Compound & Space group & System & Method & Remark & ΔE (true interstitial − most stable form, on a host atom's site) [eV] \\
\hline
tantalum boride TaB2 & P6/mmm, hexagonal & migration of the Ni interstitial & optB86b-vdW on r²SCAN geometries & not checked against measurements & 2.72 \\